- Zn2SnSiN4 (space group I-4), at 300 K: DFT-r2SCAN cubic forces at classical thermal displacements percent of harmonic 14, four phonon percent of heat carrying phonons scattering 5, tunnelling percent of conductivity 0.00
- Zn2Sc2O5 (space group R3m), evaluated at temperature T = 600 K: DFT-r2SCAN cubic forces at classical thermal displacements percent of harmonic 25, four phonon percent of heat carrying phonons scattering 15, tunnelling percent of conductivity 11
- Ca3MgFe2(CO3)6 (space group P-1), evaluated at temperature T = 600 K: r2SCAN+U cubic forces at classical thermal displacements percent of harmonic 18, four phonon percent of heat carrying phonons scattering 23
- MnHfBr6 (space group P-31c), at 300 K: r2SCAN+U+rVV10 cubic forces at classical thermal displacements percent of harmonic 21, four phonon percent of heat carrying phonons scattering 12, tunnelling percent of conductivity 12